Calculations on PdB (I41/amd) with RPA@r²SCAN yield a heat of formation of 0.04 eV/atom.

With r2SCAN, we obtain for Co2AlIn (P-3m1) a heat of formation of -0.13 eV/atom.

Calculations on MgRaPH (P3m1) with r2SCAN yield a heat of formation of -0.87 eV/atom.

With PBEsol+D3(BJ), we obtain for PbAl8 (I4/mmm) a heat of formation of 0.13 eV/atom.

With r²SCAN+D4, we obtain for InCuSbS4 (Imma) a heat of formation of -0.52 eV/atom.

Calculations on PbSnFe (Ima2) with MACE-MPA-0 (machine-learned potential) yield a heat of formation of 0.21 eV/atom.

Calculations on TiV2NbO8 (C222) with PBEsol yield a heat of formation of -2.68 eV/atom.

Calculations on AgRu5Mo4 (C2/m) with PET-MAD-S 1.6 (machine-learned potential) yield a heat of formation of 0.19 eV/atom.